DFT results

| compound | system | theory | remark | Ead (negative values indicate attraction to the surface) [eV] |
|---|---|---|---|---|
| adsorbed W(CO)6 on alpha-quartz SiO2(0001), 9.7 geminal SiOH/nm² | coverage 0.70 × 10¹⁴ cm⁻², molecular state | ωB97M-V//r²SCAN+rVV10 | the same calculation in r2SCAN+rVV10 missed its lab check | -0.61 |